First-principles data

Compound	Space group	System	Theory	Formation energy E<sub>f</sub> [eV]
SnSi4C5	R3m	neutral C-on-Si antisite (site 2 of 4), 30-atom cell, from the pure elements	SevenNet-l3i5 (machine-learned potential)	4.70